* beta-Si3N4 (space group P63/m), interstitial Ir, charge -3, atom: Si with 4 N at 1.80 to 1.83 Å and 1 Ir at 2.33 Å, 2.3 Å from the defect: r2SCAN ΔSCF (remark: such values missed their lab check; the frozen core may make Si's shifts 10 to 20% too large) Si 2p XPS chemical shift relative to the defect-free host -2.56 eV, initial-state Si 2p binding-energy shift with respect to the pristine crystal -2.12 eV, final-state relaxation contribution to the Si 2p BE shift from the perfect-lattice value -0.44 eV
* HfO₂/SiO₂ dielectric stack on the (001) surface of Si₀.₇₅Ge₀.₂₅ constrained in plane to the Si lattice constant, Si atom (bonded to 2 H at 1.48 to 1.49 Å, 1 O at 1.64 Å and 1 Ge at 2.39 Å; bonded to the added H; 0.1 Å into the amorphous SiO2 from the Si0.75Ge0.25/SiO2 interface at the channel's lower face) at interstitial H (charge +1; 1.4 Å into the amorphous SiO2 from the Si0.75Ge0.25/SiO2 interface at the channel's lower face) in a stack: HSE06 ΔSCF (remark: atoms' shifts narrowly missed their lab check; one small model of the interface; the alloy is an ordered stand-in; not converged with the cell's size; the frozen core made Si's shifts 12% too large in test molecules; includes this model's interface dipole) Si 2p binding energy shift referenced to the average in the interior of defect-free Si₀.₇₅Ge₀.₂₅ 1.51 eV
* HfO₂ on Si(001) with an interfacial SiO₂ layer, Si atom (bonded to 2 O at 1.63 to 1.64 Å and 2 Si at 2.37 to 2.44 Å; 4.6 Å from the defect's centre; 0.2 Å into the Si from the Si/SiO2 interface at the channel's upper face) at interstitial H (charge +1; 0.9 Å into the Si from the Si/SiO2 interface at the channel's upper face) in a stack: HSE06 ΔSCF (remark: atoms' shifts narrowly missed their lab check; one small model of the interface; the frozen core made Si's shifts 12% too large in test molecules) Si 2p binding energy shift with respect to the same atom without the defect 0.28 eV
* amorphous SiO₂ capped with amorphous Al₂O₃, Si atom (bonded to 3 O at 1.61 to 1.72 Å; 1.4 Å from the defect's centre; 6.5 Å into the amorphous SiO2 from the other interface) at an O vacancy (charge 0; 5.9 Å into the amorphous SiO2 from the interface) in a stack: PBEsol ΔSCF on HSE06 geometries (remark: atoms' shifts narrowly missed their lab check; one small model of the interface; the frozen core made Si's shifts 12% too large in test molecules) Si 2p XPS peak shift toward higher binding energy from the average position inside the amorphous SiO₂ before the defect is introduced -0.45 eV, initial-state component of the Si 2p binding-energy shift, referenced to the average peak position inside the pristine a-SiO₂ 0.30 eV, final-state term in ΔEB(Si 2p), taking the interior mean of the defect-free amorphous SiO₂ as zero -0.75 eV
* SiO₂ on strained Si₀.₇₅Ge₀.₂₅(001) lattice-matched in plane to Si, Si atom (bonded to 3 Si at 2.34 to 2.44 Å; 2.1 Å from the defect's centre; 4.9 Å into the Si0.75Ge0.25 from the interface) at a Ge vacancy (charge -2; 6.3 Å into the Si0.75Ge0.25 from the interface) in a stack: r2SCAN ΔSCF on HSE06 geometries (remark: atoms' shifts narrowly missed their lab check; one small model of the interface; the alloy is an ordered stand-in; the frozen core made Si's shifts 12% too large in test molecules; not converged with the cell's size) Si 2p binding energy shift referenced to the average in the interior of defect-free Si₀.₇₅Ge₀.₂₅ -1.12 eV
* pseudomorphic Si₀.₅Ge₀.₅/Si(001), Si atom (bonded to 3 Si at 2.35 to 2.48 Å; 2.1 Å from the defect's centre; 2.4 Å into the Si from the interface) at a Si vacancy (charge 0; 3.4 Å into the Si from the interface) in a stack: HSE06 ΔSCF (remark: atoms' shifts narrowly missed their lab check; one small model of the interface; the frozen core made Si's shifts 12% too large in test molecules) Si 2p binding energy shift with respect to the same atom without the defect 0.01 eV
* orthorhombic Hf₀.₅Zr₀.₅O₂(100) film on an amorphous SiO₂ substrate, Si atom (bonded to 4 O at 1.58 to 1.69 Å; 6.6 Å from the defect's centre; 0.9 Å into the amorphous SiO2 from the interface) at an O vacancy with added H (charge +3; 1.4 Å into the amorphous SiO2 from the interface) in a stack: PBEsol ΔSCF on HSE06 geometries (remark: atoms' shifts narrowly missed their lab check; one small model of the interface; the alloy is an ordered stand-in; includes a wider rearrangement of the stack; atoms move off their sites; the passivant doesn't stay bonded at the defect; the frozen core made Si's shifts 12% too large in test molecules) Si 2p binding energy shift with respect to the same atom without the defect 0.67 eV, contribution of initial-state effects to the silicon 2p XPS shift compared with the same atom without the defect 0.59 eV, final-state contribution to the Si 2p core-level shift relative to the same atom without the defect 0.08 eV
* Hf₀.₅Zr₀.₅O₂ on Si(001) with an interfacial SiO₂ layer, Si atom (bonded to 3 O at 1.62 to 1.63 Å and 1 Si at 2.35 Å; 2.1 Å from the defect's centre; 0.8 Å into the amorphous SiO2 from the SiO2/Hf0.5Zr0.5O2 interface nearest the channel's lower face) at an O vacancy (charge 0; 0.8 Å into the amorphous SiO2 from the SiO2/Hf0.5Zr0.5O2 interface nearest the channel's lower face) in a stack: r2SCAN ΔSCF on HSE06 geometries (remark: atoms' shifts narrowly missed their lab check; one small model of the interface; atoms move off their sites; the frozen core made Si's shifts 12% too large in test molecules) Si 2p binding energy shift with respect to the same atom without the defect -1.42 eV
* SiO₂ on strained Si₀.₅Ge₀.₅(001) lattice-matched in plane to Si, Si atom (bonded to 3 O at 1.62 to 1.65 Å and 1 Si at 2.63 Å; 1.4 Å from the defect's centre; 3.3 Å into the amorphous SiO2 from the interface) at an O vacancy (charge 0; 3.0 Å into the amorphous SiO2 from the interface) in a stack: r2SCAN ΔSCF on HSE06 geometries (remark: atoms' shifts narrowly missed their lab check; one small model of the interface; the alloy is an ordered stand-in; a final state kept from drawing electrons into an empty level; the frozen core made Si's shifts 12% too large in test molecules) Si 2p binding energy shift with respect to the same atom without the defect -0.69 eV
* amorphous SiO₂ sandwiched between TaN(001) electrodes with 4.0 additional O atoms/nm², Si atom (bonded to 3 O at 1.65 to 1.70 Å and 1 Si at 2.41 Å; 1.2 Å from the defect's centre; 5.1 Å into the amorphous SiO2 from the electrode's outer plane) at an O vacancy (3.9 Å into the amorphous SiO2 from the electrode's outer plane) in a stack: r2SCAN ΔSCF (remark: atoms' shifts narrowly missed their lab check; one small model of the interface; the shift's zero is unsure by a few tenths of an eV; the frozen core made Si's shifts 12% too large in test molecules) Si 2p XPS chemical shift from the mean binding energy 3–5.5 Å from the metal electrode in defect-free amorphous SiO₂ -1.11 eV
* 4H-SiC (space group P63mc), interstitial Ir, 4H polytype, charge -1, atom: Si with 3 C at 1.84 to 2.03 Å and 1 Ir at 2.15 Å, 2.2 Å from the defect: PBEsol ΔSCF on r2SCAN geometries (remark: such values missed their lab check; the frozen core may make Si's shifts 10 to 20% too large) silicon 2p core-electron binding energy minus its value at the same site in the defect-free lattice -0.87 eV, Si 2p XPS chemical shift vs. the mean of all silicon sites in the defect-free crystal -0.89 eV
* SiO₂/Si(001) under 1.5% biaxial compressive strain, Si atom (bonded to 1 H at 1.60 Å and 3 Si at 2.32 to 2.33 Å; bonded to the added H; 8.7 Å into the Si from the other interface) at interstitial H (charge +1; 8.1 Å into the Si from the interface) in a stack: HSE06 ΔSCF (remark: atoms' shifts narrowly missed their lab check; one small model of the interface; the frozen core made Si's shifts 12% too large in test molecules) Si 2p binding energy shift with respect to the same atom without the defect 1.13 eV